Computed values

[SevenNet-l3i5 (machine-learned potential)] Cu2Ag3CdMg2 in #21: incompressibility = 82 GPa
[PBEsol] VRuCoPt in Pmmm, neutral Pt vacancy, 32-atom cell: density of electronic states g(E) within roughly 0.4 eV on either side of the Fermi level = 0.936 states/eV per atom